First-principles data

Crystal, System, Method, Remark, Lowest-formation-energy charge state with the Fermi level at the valence band edge of amorphous La2O3 [e], Defect charge state with the Fermi level at the conduction band edge of amorphous La2O3 [e]
"near-interfacial V_O in an amorphous La2O3/SiO2 bilayer, both layers amorphous", "5.8 Å into the amorphous SiO2 from interface 2, at a site bonded to 2 Si", DFT-HSE06, one site in one model; shallow levels aren't counted; includes a wider rearrangement of the stack, 2, 0.00